Within DD-PBE0 on HSE06 geometries, an Ag dopant on a Hf site in monoclinic HfO2 (P21/c, monoclinic) (charge 0, spin 1/2, about C1 symmetry, nucleus: Hf with 7 O at 2.04 to 2.25 Å, 3.48 Å from the atom with the most spin) is found to have a net spin on the atom (in its Voronoi cell) of -0.001 electrons.